{"formula": "Co₂₀V₃B₆", "sg": "No. 225", "xc": "r²SCAN", "fractional change in magnetic moment per fractional change in volume": 2.08, "bulk modulus of elasticity [GPa]": 238}
{"formula": "Au₅Ti₃", "sg": "No. 123", "xc": "r²SCAN", "fractional change in magnetic moment per fractional change in volume": 1.63, "bulk modulus of elasticity [GPa]": 156}